r²SCAN gives carbon interstitial at the 30° Shockley partial in silicon (space group #227) (Burgers vector 1/6⟨112⟩, line along ⟨110⟩, glide plane (111), core structure: glide set, with its core atoms paired along the line, one defect per 15.4 Å of line) (remark: this method missed its lab check) a binding energy to the dislocation (positive = attractive) at a Fermi level 0.14 eV above the VBM of 1.55 eV and a binding energy to the dislocation (positive = attractive) at a Fermi level 0.73 eV above the VBM of 1.51 eV.
HSE06 on r²SCAN geometries gives Cu on Si's site at the Si core of the basal 90° Shockley partial in SiC (space group P63mc) (4H polytype, Burgers vector 1/3⟨1-100⟩, line along ⟨11-20⟩, glide plane (0001), core structure: glide set, with the double-period reconstruction, one defect per 12.3 Å of line) (remark: the same calculation in r2SCAN missed its lab check in Si; the clean core has a lower form, which was corrected for) a defect–dislocation binding energy at midgap EF, q = 0 at the core and q = -1 in the bulk, positive for attraction of 2.64 eV, a defect–dislocation interaction energy at defect charge q = +1, with attraction counted as positive of 3.85 eV, a defect–dislocation interaction energy at defect charge q = 0, with attraction counted as positive of 2.98 eV, a defect–dislocation interaction energy at defect charge q = -1, with attraction counted as positive of 2.62 eV and a defect–dislocation interaction energy at defect charge q = -2, with attraction counted as positive of 1.71 eV.